First-principles data

hexagonal IrCuAl6 in P-6m2, under 2.5 GPa
functional: LAK
volume: 15 Å³ per atom

tetragonal Be12Ta in I4/mmm
functional: GGA-PBEsol
volume: 9 Å³ per atom

rhombohedral SnAs2Se2Te2 in R3m
functional: DFT-LDA
energy of formation: -0.1 eV per atom

cubic Eu3FeO in Pm-3m, under biaxial strain of -3% in the (110) plane, other dimensions fixed
functional: GGA-PBEsol
theoretical band gap: 0.0 eV